Computed values

TaRhCoCu in F-43m; DFT-PBEsol (remark: without LO-TO splitting); highest optical phonon frequency at Γ 228 1/cm
C5H5NTe3 in P-1; rVV10 (remark: without LO-TO splitting); highest optical phonon frequency at Γ 3030 1/cm
Ba2TlPCl2 in No. 187, under uniaxial strain of -2.25% in the [1-100] direction; MACE-MPA-0 (machine-learned potential) (remark: without LO-TO splitting); highest optical phonon frequency at Γ 238 1/cm
C14H4Cl6N4 in P-1; rVV10 (remark: without LO-TO splitting); highest optical phonon frequency at Γ 3109 1/cm
CaSnCl4 in No. 12; rev-vdW-DF2 (remark: without LO-TO splitting); highest optical phonon frequency at Γ 241 1/cm
Sn6SSe2Te3 in No. 12; PET-MAD-S 1.6 (machine-learned potential) (remark: without LO-TO splitting); highest optical phonon frequency at Γ 147 1/cm
Li2NiIn in No. 216; DFT-PBEsol (remark: without LO-TO splitting); highest optical phonon frequency at Γ 415 1/cm
PbZrN2 in R-3m; DFT-PBEsol (remark: without LO-TO splitting); highest optical phonon frequency at Γ 545 1/cm
Co2Cu4AgNi in Pmm2; MACE-MPA-0 (machine-learned potential) (remark: without LO-TO splitting); highest optical phonon frequency at Γ 240 1/cm
SrMg2Au2Sn2 in No. 166; PET-MAD-S 1.6 (machine-learned potential) (remark: without LO-TO splitting); highest optical phonon frequency at Γ 252 1/cm
CsGeBiI6 in No. 149; PET-OMAD-S (machine-learned potential) (remark: without LO-TO splitting); highest optical phonon frequency at Γ 146 1/cm
AgNa2Cl3 in P-3m1; DFT (LDA) (remark: without LO-TO splitting); highest optical phonon frequency at Γ 249 1/cm
Ti3NbMn4 in No. 69; SevenNet-0 (machine-learned potential) (remark: without LO-TO splitting); highest optical phonon frequency at Γ 271 1/cm
NbWMoS6 in No. 156; GFN1-xTB (tight binding) (remark: doubtful: it relaxed to a cell whose proportions differ from the given one's by over 8%; without LO-TO splitting); highest optical phonon frequency at Γ 438 1/cm
Co4Ga3Sn in R-3m; MACE-MPA-0 (machine-learned potential) (remark: without LO-TO splitting); highest optical phonon frequency at Γ 220 1/cm
TiS2, nanosheet; DFT (LDA) (remark: without LO-TO splitting); highest optical phonon frequency at Γ 394 1/cm